Calculated properties

Q: What does r2SCAN+D3(BJ) give for a sheet of PVS4 in C2/m (2 layers)?
A: The magnetic moment is 0.33 μ_B/atom.

Task: estimate the r2SCAN result for orthorhombic Ca₄Co₈Ga₁₁Ge in Imm2, #44.
Answer: density of electronic states g(E) within roughly 0.4 eV on either side of the Fermi level 0.614 states/eV per atom

Q: What does HSEsol give for hexagonal O₂Si in P6₃22, #182?
A: The theoretical largest E_g near the Fermi energy is 7.357 eV and the theoretical ε(lowest unoccupied) − ε(highest occupied) is 7.357 eV.
In experiments on O2Si (amorphous), the band gap is 8.9 eV (approximate).

Q: What does HSE06 give for Al2Ga2NPAs2 in C2?
A: The volume per atom is 18.5 Å^3/atom.

Q: What does MS0 give for Nb replacing Hf (3-fold site) in hexagonal C₂Hf₃Si in P6₃/mmc, #194 (1 out of 18) (remark: doubtful: it includes the strain energy of another functional's geometry)?
A: The substitutional energy is 0.65 eV.

Task: estimate the r2SCAN+rVV10 result for a neutral Ge vacancy (site 1 of 3) in Ge3Sb2Se2Te4 in Cm (33-atom cell).
Answer: average displacement of first-nearest-neighbor atoms away from the defect site -0.027 angstrom and maximum host-atom displacement Δr_max 0.143 angstrom

Task: estimate the PBEsol result for Ru substituting for Fe in cubic perovskite SrFeO3 in Pm-3m (1 in 7) (remark: doubtful: the cell isn't fully relaxed).
Answer: substitutional energy 1.23 eV

Q: What does r2SCAN give for a neutral missing Sn atom (next to 4 Mg and 8 Sn) in rhombohedral MgSn₂ in R32, #155 (periodic cell with 24 atoms)?
A: The density of electronic states g(E) within roughly 0.4 eV on either side of the Fermi level is 0.467 states/eV per atom.

Q: What does PBEsol give for orthorhombic Hg₂MgS₃ in Cmc2₁, #36 (remark: doubtful)?
A: The average ε_∞ is 7.501 and the zero-frequency electronic refractive index (directional average) is 2.739.

Q: What does HSE06 give for P replacing N (6-fold site) in orthorhombic LaN₂OTa in Fmm2, #42 (1 out of 16) (remark: doubtful: it includes the strain energy of another functional's geometry)?
A: The substitutional energy is 2.80 eV.

Q: What does r2SCAN give for cubic Li₂SiZn in F4̄3m, #216?
A: The cell parameter a is 6.000 angstrom.

Q: What does r2SCAN+D3(BJ)-ATM give for Sb replacing Se (site 3 of 4) in monoclinic AsSe₂ in C2/m, #12 (1 out of 24)?
A: The substitutional energy is 0.59 eV.

Task: estimate the r2SCAN result for Sc6Ge2PTe3 in C2/m.
Answer: density of electronic states g(E) within roughly 0.4 eV on either side of the Fermi level 0.273 states/eV per atom

Task: estimate the WC result for tetragonal Ag₂La₃Zn (110) in P4/mmm, #123 (5.3-Å-thick slab).
Answer: density of electronic states g(E) within roughly 0.2 eV on either side of the Fermi level 1.575 states/eV per atom

Task: estimate the LDA result for a neutral Ni self-interstitial in orthorhombic Al₁₂NiRu in Amm2, #38 (periodic cell with 28 atoms).
Answer: density of electronic states g(E) within roughly 0.4 eV on either side of the Fermi level 0.397 states/eV per atom

Task: estimate the PBEsol result for a (001) thin film of Al₂CoNi₂ (ca. 7 Å thick, in the ordered crystal's own setting, outermost Ni sites occupied by Cu).
Answer: ⟨d_NN⟩ 2.478 angstrom, out-of-plane distance between the outermost atoms 6.010 angstrom and shortest interatomic distance between a substituted site and the remainder of the film 2.513 angstrom